Calculations on an O-site vacancy (VO) in quartz-type GeO2 (charge +1, spin 1/2, about C1 symmetry, nucleus: Ge with 3 O at 1.76 to 1.77 Å, with the most spin) with DD-PBE0 on HSE06 geometries (remark: this charge is never the stable one) yield a quadrupole coupling eQVzz/h of ⁷³Ge of -8.86 MHz and a net spin on the atom (in its Voronoi cell) of 0.629 electrons.
With PBE0-D3(BJ)//ωB97X-D3(BJ), we obtain for the gas-phase electron-impact dissociative ionization e + SeO2(OH)2 → SeO2(OH)⁺ + OH + 2e (remark: not checked against measurements) a thermochemical threshold energy at 0 K of 13.12 eV.
With PBEsol ΔSCF on r2SCAN+rVV10 geometries, we obtain for a surface F atom (bonded to Al, and to Si of the adsorbate; 0.1 Å below the adsorbate-free surface's top heavy atom) beside reacted SiF4 (split into F3Si (on Al, F and O) and F (on Al)) on am-Al2O3 with a surface F concentration of 7.2 at./nm² (coverage 0.90 per nm²) (remark: its lab check passed, but had no case like this; one small patch, and a learned potential made the glass; the surface is metastable, as it has a lower form; other products may be lower) a core-level F 1s binding energy (from the vacuum level of the adsorbate-free surface, calibrated to one measured line) of 693.10 eV.
Calculations on the gas-phase dissociation Si(NMe2)2(OEt) → Si(NMe2)(OEt) + NMe2 with ωB97M-V//ωB97X-D3(BJ) (remark: not checked against measurements) yield a bond dissociation energy at 0 K of 1.73 eV.